When neutral Nb_V in trigonal NbVP (P31m) (27-atom cell, from the pure elements) is calculated with r²SCAN+SOC (remark: doubtful: it includes the strain energy of another functional's geometry), the defect formation enthalpy ΔHf is 0.66 eV.
When tetragonal PdCu2Au4 (P4/mmm) is calculated with SevenNet-l3i5 (machine-learned potential), the atomic volume is 17.2 Å³ per atom.
We ran HSE03 on the (010) facet of monoclinic CsVCl6 (C2/m) (13.8 Å film) and found that its calculated minimum direct band gap is 1.742 eV.
When orthorhombic Cs2PdS2 (Cmc2_1) is calculated with GGA-PBEsol, the ΔEf is -0.93 eV atom⁻¹.